NiCo2RuSi8 [No. 8], +2.25% shear strain between [001] and [010] by GGA-PBEsol (remark: doubtful) -> strain energy 1.293 meV atom⁻¹